Calculated properties

Y₂AuPt₃ (P4mm, No. 99)
functional: HSE12
theoretical band gap: 0.00 eV

CaPdP (Pmc21)
functional: PET-OMat-S (machine-learned potential)
Debye temperature from elastic constants: 347.3 K

lanthanum lutetium oxide (P3m1, No. 156), -1.5% uniaxial deformation along [112̄0]
functional: GGA-PBEsol
strain energy: 0.210 meV atom⁻¹
uniaxial normal stress (compression negative): -0.307 GPa

Pd3Cu7 (C2/m), -2.4% uniaxial strain along [001]
functional: HSE
volume: 12.8 Å3/atom